Simulation summary

At the r2SCAN+rVV10 level, a single Pd adatom at an A step (with a square microfacet) of Ni(111) shows an E(step foot) − E(terrace) of -1.027 eV.
At the GGA-PBEsol level, Al/Al(111), single adatom at a B-type step with alternating Al and Ge edge atoms (remark: the adatom is metastable, as it's lower once it enters or rearranges the surface; the added element's arrangement is assumed) shows an E(step foot) − E(terrace) of -0.591 eV.
According to GGA-PBEsol, the Mg monomer at an A step (square microfacet) on Ag(111) has an E(step foot) − E(terrace) of -0.545 eV.
According to GGA-PBEsol, one adsorbed iron atom at a step with a triangular microfacet (B type) on the (111) surface of iridium has an E(step foot) − E(terrace) of -0.819 eV.
At the RPBE level, the Pt monomer at an A step (square microfacet) on Co(0001) shows an E(step foot) − E(terrace) of -0.905 eV.